Simulation summary

Compound	Symmetry	System	Functional	Remark	Result
bilayer of BiTeBr (Te-Bi-Br from the bottom) in AbC AcB stacking	-	stacking sequence read from the bottom up, capital letters denote anions	HSE06 on r2SCAN+rVV10 geometries	not checked against measurements	VBM relative to the vacuum level above (at 0.24 of the way from Γ to K) -7.009 eV; VBM weight on layer 1 from the bottom 4 %; VBM weight on layer 2 from the bottom 96 %; E_CBM(Γ) − E_vac (top side) -5.564 eV; layer 1 contribution to the CBM (layers counted from the bottom) 94 %; layer 2 contribution to the CBM (layers counted from the bottom) 6 %
low-density amorphous SiO2 network	-	reaction Si-O + HCl → Si-Cl + H-O of one molecule with one Si-O bond, TS for attack on Si with 4 O ligands, at one bond of length 1.62 Å selected for a low transition state, leaving O attached to 2 Si at 123° relative to the bond	r2SCAN+rVV10	the glass is a bond-switching model; the attacked bond doesn't fully break	attacked-Si Bader charge 3.23 e; Bader charge of the leaving oxygen -1.55 e; AIM charge on the chlorine atom from the reactant molecule -0.65 e; q_Bader(transferred H) 0.59 e
amorphous In-Zn oxide (In:Zn = 1:1)	-	O atom (bonded to 3 In and 1 Zn; 2.44 Å from the defect) at an O vacancy with one H 2.3 Å away (charge -1; as H on metal; the missing O was bonded to 1 In and 3 Zn; the metals nearest to the vacant site are In at 1.5 Å, Zn at 1.7 Å, Zn at 1.9 Å, Zn at 2.4 Å and Zn at 3.4 Å)	r2SCAN	such values missed their lab check; a learned potential made the glass; it may ionize in a larger cell; metals trap two of the electrons, and in HSE06 such forms are almost never as stable as charge +1; the sign means little, as η is near 1	electric quadrupole coupling constant C_Q of the O-17 nucleus -0.78 MHz; EFG asymmetry parameter η 0.92
a-InGaO (In:Ga = 1:1)	-	H on metal at an O vacancy holding two H (charge +2)	HSE06 on r2SCAN geometries	such values missed their lab check, which had only other elements; a learned potential made the glass; some sites aren't minima in HSE06	mean magnitude of the ²H quadrupolar coupling constant C_Q over 8 sites 0.074 MHz; minimum magnitude of the ²H quadrupolar coupling constant C_Q over 8 sites 0.062 MHz; max. absolute ²H QCC (C_Q, 8 sites) 0.086 MHz; 1σ spread in the magnitude of C_Q(²H) across 8 sites 0.009 MHz
aqueous Br⁻ association ([CuBr(H2O)3] + Br⁻ = [CuBr2]⁻ + 3 H2O)	-	-	PBE0-D3(BJ)/SMD//B3LYP-D4 with no outer waters	the same calculation in ωB97M-V/SMD missed its lab check; the method's mean absolute error on like measurements is 10.0 log units	log stability constant (log₁₀ K) at 25 °C 13.7
o-ZrO2 (Pca2₁, polar)	-	-2% biaxially strained (011) film, homogeneous polarization reversal along the T-phase path	r2SCAN+rVV10	-	V‡ per cation site 33.35 Å³; calculated energy band gap (at the transition state) 4.6 eV
rutile (TiO2)	-	missing titanium atom, spin magnetic moments of 2 and 1 μB in charge states 0 and -1, respectively	DD-r2SCAN	one charge is never the lowest (negative U); depends on the cell's size; from an extrapolated curve; such values missed their lab check	reorganization energy in charge state 0, from the optimized geometry of charge state -1 1.54 eV
a-InGaO (In:Ga = 3:1)	-	O atom (bonded to 3 In and 1 Ga; 3.27 Å from the defect) at an O vacancy holding one H (charge -1; as H on metal; the missing O was bonded to 4 In; nearest metals In at 1.7 Å, In at 2.3 Å, In at 2.4 Å, In at 2.7 Å and In at 3.2 Å)	r2SCAN	not checked against measurements; a learned potential made the glass; it may ionize in a larger cell; metals trap two of the electrons, and in HSE06 such forms are almost never as stable as charge +1; without the cell's charged background, about 0.2 eV higher per unit of positive charge; with the core hole its sign may differ	O 1s binding energy shift without final-state effects, relative to the O average in the defect-free film -0.26 eV; O 1s binding energy shift in the initial-state approximation, relative to the same atom without the defect -0.04 eV
H loss from adsorbed CH3CH2OH to give CH3CH2O* and H* on Ir(111) after preadsorption of 1.9 C5H5 per nm²	-	1.61 nm² surface supercell	harmonic transition-state theory on RPBE//rev-vdW-DF2	the layer has a lower arrangement that the search missed; any barrier to entering the layer is left out	decadic logarithm of the reactive sticking coefficient at 300 °C in the absence of blocking by the layer -12.1
initially clean ZrN(100) after adsorption of 7.2 H atoms per nm²	-	reaction H(g) → H(surface), surface unit cell of 0.84 nm²	RPBE//r2SCAN+rVV10	not checked against measurements; a rebuilt layer, which a real surface needn't reach	mean energy change of the reaction on going from zero to this coverage -2.15 eV
AlH3* + CuI* → AlH3I* + Cu* on Al/Cu-terminated θ-CuAl2(101)	-	-	r2SCAN+rVV10//rev-vdW-DF2	the same calculation in rev-vdW-DF2 missed its lab check; further bonds break past the saddle	ETS − EIS, with the reactants adsorbed separately as the initial state 0.23 eV
shorted metal-ferroelectric-metal structure of Pca2_1 Hf0.5Zr0.5O2(001) with W(110) as top and bottom electrodes	-	8 cation planes thick, ordered alloy, bcc W strained to fit the film, abrupt single-domain model, polarization counted from cubic fluorite, with 1/2 O added and 1/2 H added for each outermost cation at its top interface, at the bottom electrode	PBEsol with a finer k-mesh on r2SCAN+rVV10 geometries	the same calculation in r2SCAN+rVV10 missed its lab check; includes any change in the interface's bonding	electron barrier with polarization pointing away from the electrode minus that with it pointing toward the electrode -0.45 eV
polar orthorhombic (Pca21) ZrO2 with Ba on 3.12% of the cation sites and Mo on 3.12% of the cation sites	-	stress-free, one quasi-random Zr30BaMoO64 cell, uniform polarization reversal through the tetragonal structure	PBEsol	the same calculation in r2SCAN+rVV10 missed its lab check; real films switch at far lower fields	intrinsic Ec from the steepest slope of the path (forward) 7.6 MV/cm; intrinsic coercive field from max. dE/dP along the path, backward switching 6.9 MV/cm
HfZrO4	Pc	fluorine-lanthanum pair (F_O–La_Hf), polar o-phase, (001) planes stacked Hf/Zr/Hf/Zr, q = 0, O site with 2 × d(Hf–O) of 2.04–2.13 Å and 1 × d(Zr–O) of 2.17 Å	r2SCAN	such values missed their lab check, which had only other elements	Zr 3d XPS binding energy shift from the pristine host (initial-state approximation, one atom 2.8 Å away from the defect center) 0.07 eV; Zr 3d XPS binding energy shift from the pristine host (initial-state approximation, one atom 3.3 Å away from the defect center) -0.19 eV
amorphous InGaZnO4 with 6.9 OH per nm²	-	band of the Zn-O stretch of O bonded to two Ga and two Zn (mixed with the Zn-C stretch of CH2 bonded to C and Zn; one mode per cell) at the reacting site after the step O-H* + ZnEt2 → O-ZnEt* + C2H6, 1.2 nm² cell	PBEsol	such values missed their lab check in r2SCAN+rVV10; one small patch, and a learned potential made the glass; the product may have lower forms	ω_harm 561 cm-1
Zn on Hf's site near the interface of amorphous HfO2 on amorphous InGaZn4O7	-	2.5 Å into the amorphous HfO2 from interface 1, at a site bonded to 7 O	HSE06	one site in one model; a metastable level; this method missed its lab check; includes rebonding	vertical transition level relative to the a-InGaZn4O7 valence band maximum, q = -1 → -2 3.25 eV; relaxation energy after the vertical transition from charge -1 to -2 1.73 eV; vertical transition level relative to the a-InGaZn4O7 valence band maximum, q = -2 → -1 0.34 eV; relaxation energy after the vertical transition from charge -2 to -1 1.18 eV; mass-weighted atomic displacement on charge capture or emission, ΔQ (-1/-2) 16.0 amu^½ Å
Al-doped anatase TiO2 with 2 Al substituting for Ti and 1 oxygen vacancy per 32 formula units	-	lowest in energy of the arrangements tried, relaxed to σij = 0, C2/m space group, indexed on the ideal anatase cell with a ≤ b	PBEsol	the same calculation in PBEsol on the r2SCAN+rVV10 structure missed its lab check	electronic dielectric constant along a 6.46; ε∞ along b 6.33; clamped-ion dielectric constant in the c direction 5.97
HfC	Fm-3m	Nb migration by the interstitial mechanism	RPBE on r2SCAN geometries	not checked against measurements	migration barrier in all three dimensions 1.33 eV; highest saddle-point energy along the Nb diffusion path relative to bulk Nb 10.75 eV
reaction Rh(acac)(cod)* → Rh(cyclo[CH2CH2CHCHCH2CHCHCH])(acac)* + H* on Rh(111) precovered with 7.6 O per nm²	-	1.57 nm² cell, acac: acetylacetonate, cod: 1,5-cyclooctadiene	optB88-vdW//rev-vdW-DF2	the same calculation in rev-vdW-DF2 missed its lab check on clean surfaces' barriers; the layer rearranges into a higher form than its reference, and a lower one may exist; the layer has a lower arrangement that the search missed; the search may have missed a lower arrangement of the layer	activation energy from the adsorbed reactant 1.76 eV
amorphous indium gallium zinc oxide with an atomic ratio of In:Ga:Zn = 2:3:1	-	In atom (neighbours O at 2.08, 2.08, 2.12, 2.16 and 2.23 Å; nearest metal Ga at 3.08 Å; 2.07 Å from the defect) at an O vacancy (charge +2; the missing O was bonded to 2 In and 1 Ga; nearest metals In at 2.1 Å, In at 2.4 Å, Ga at 2.8 Å, Ga at 3.1 Å and Zn at 3.3 Å)	LAK on r2SCAN geometries	such values missed their lab check, which had only other elements; a learned potential made the glass; includes a lasting rearrangement of the glass; the sign means little, as η is near 1	¹¹⁵In quadrupolar coupling constant C_Q 197 MHz; EFG asymmetry parameter η 0.94
Si	-	platinum-lithium pair (Pt_Si–Li_i), charge 0, spin 1/2, about C1 symmetry, nucleus: Si with 4 Si at 2.35 to 2.36 Å, 5.96 Å from the atom with the most spin, mean of 2 alike	HSE06	the ground state is unsure	site spin magnetisation (Voronoi-cell integration) 0.030 electrons; s-projected spin magnetization within the atom's PAW sphere 0.003 electrons; Np↑ − Np↓ in the atom's PAW sphere 0.011 electrons; d-projected spin magnetization within the atom's PAW sphere 0.001 electrons
a-InZnO (In:Zn = 2:1)	-	Zn atom (bonded to 4 O; 3.16 Å from the defect) at an O vacancy (charge +2; the missing O was bonded to 3 In and 1 Zn; nearest metals In at 2.0 Å, Zn at 2.4 Å, In at 2.5 Å, In at 2.6 Å and Zn at 3.2 Å)	HSE06 on r2SCAN geometries	such values missed their lab check; a learned potential made the glass	zinc-67 quadrupolar coupling C_Q 20.6 MHz
Bi/Li-substituted SrHfO3 in the perovskite structure (1 Sr-site Bi and 1 Sr-site Li per 8 f.u.)	-	cell relaxed to zero stress, most favorable configuration found, in space group Pm, pseudocubic coordinate system with a ≤ b ≤ c	PBEsol	not checked against measurements	a-axis lattice constant 4.048 Å; unit-cell edge length b 4.055 Å; length of lattice vector c 4.079 Å; volume per f.u. 66.97 Å³; average M–X–M angle between connected octahedra 154.5 deg; largest departure of a unit-cell angle from 90° 0.7 deg
gaseous TaMe5	-	name: pentamethyltantalum	binary-encounter-Bethe (BEB) theory on G0W0 levels//ωB97X-D3(BJ)	not checked against measurements	Maxwellian electron-impact ionization rate coefficient at Te = 2 eV 7.3e-16 m³/s; Maxwellian electron-impact ionization rate coefficient at Te = 3 eV 5.7e-15 m³/s; Maxwellian electron-impact ionization rate coefficient at Te = 5 eV 3.5e-14 m³/s; Maxwellian electron-impact ionization rate coefficient at Te = 10 eV 1.7e-13 m³/s
Al2O3 on In3GaZn2O8 (both amorphous)	-	O atom (bonded to 1 W at 1.78 Å and 1 Zn at 2.15 Å with an angle of 102°; bonded to the added W; 6.3 Å into the amorphous In3GaZn2O8 from the other interface) at W on In's site with added H (charge +3; spin moment 1 μB; 7.0 Å into the amorphous In3GaZn2O8 from the interface) in a stack	HSE06	one small model of the interface; includes a wider rearrangement of the stack	ground-state O partial charge from intrinsic atomic orbitals -0.74 e
amorphous indium gallium zinc oxide with an atomic ratio of In:Ga:Zn = 2:1:2	-	O atom (neighbours Zn at 2.04 Å (which has 5 O), Zn at 2.04 Å (5 O), In at 2.11 Å (5 O), In at 2.13 Å (6 O)), defect-free quenched configuration #5	r2SCAN	not checked against measurements; a learned potential made the glass	O 1s binding energy shift without final-state effects, relative to the O average in the defect-free film -0.05 eV
amorphous indium gallium zinc oxide with an atomic ratio of In:Ga:Zn = 2:1:3	-	12 Ga atoms, defect-free quenched configuration #7	r2SCAN	not checked against measurements; a learned potential made the glass	one-sigma scatter of initial-state 1s BE shifts among Ga atoms 0.19 eV; minimum initial-state Ga 1s binding energy shift relative to the mean -0.27 eV; initial-state EB,max − ⟨EB⟩ for the Ga 1s level of these atoms 0.32 eV
the intermediate in the aqueous oxidation of the Si-Ge bond of SiF3-Ge(GeH3)3 (a cluster model of SiGe) by H2O2	-	3 further explicit waters, etchant at 1 mol/L, multistep oxidation; at this point: adduct	B3LYP-D4/C-PCM	-	silicon–germanium separation along the bond to the leaving group 2.409 Å; internuclear separation R(Si–O) of the new bond 1.799 Å; ∠(new bond, bond to LG) 86 deg
polar Pca2₁ Hf0.5Zr0.5O2 containing Pr on 12.5% of cation sites together with compensating O-site vacancies on 3.12% of O sites	-	stress-free, Hf14Zr14Pr4O62 SQS supercell, one configuration	HSE06	-	average clamped static dielectric constant 24.6; static dielectric constant along the long a axis at fixed strain 21.0; static dielectric constant along b at fixed strain 25.1; static relative permittivity εr along the polar c-axis at constant strain 27.9
gaseous Sb(SMe)3	-	name: tris(methanethiolato)antimony	binary-encounter-Bethe (BEB) theory on G0W0 levels//ωB97X-D3(BJ)	not checked against measurements	σ_ion (total, electron impact, 70 eV) 27.0 Å²; σ_ion (total, electron impact, 100 eV) 25.2 Å²; σ_ion (total, electron impact, 200 eV) 18.8 Å²; σ_ion (total, electron impact, 500 eV) 10.5 Å²; σ_ion (total, electron impact, 1000 eV) 6.25 Å²
BN	F-43m	cobalt at the boron position, uncharged, 2 unpaired e⁻	r2SCAN + T-matrix and Boltzmann transport	this method missed its lab check; leaves out scattering by the defect's spin or reorientation; rough, as its electronic state depends on the k-points; the force constants are rough	defect concentration nd that lowers κL by 10% at room temperature 2.6e+18 per cm³; defect concentration nd that lowers κL by 50% at room temperature 4.3e+19 per cm³
MgO	Fm-3m	N on O's site next to Na on Mg's site, charge +1, spin 1/2, about Cs symmetry, nucleus: Mg with 5 O at 1.92 to 2.17 Å and 1 N at 1.96 Å, 1.96 Å from the atom with the most spin	r2SCAN on HSE06 geometries	this charge is never the stable one	²⁵Mg nuclear quadrupole coupling constant 12.8 MHz; site spin magnetisation (Voronoi-cell integration) -0.004 electrons